Calculated properties

We ran LAK on r2SCAN geometries on an O atom (bonded to 1 Ga and 2 Zn; 3.16 Å from the defect) at an O vacancy (charge +2; the missing O was bonded to 1 In, 1 Ga and 1 Zn; nearest metals In at 1.7 Å, Zn at 2.1 Å, Zn at 3.0 Å, Ga at 3.1 Å and Ga at 3.4 Å) in amorphous InGaZnO4 (a-InGaZnO4) (remark: such values missed their lab check; a learned potential made the glass; includes a lasting rearrangement of the glass) and found that its ¹⁷O quadrupole coupling constant (C_Q) is 4.46 MHz.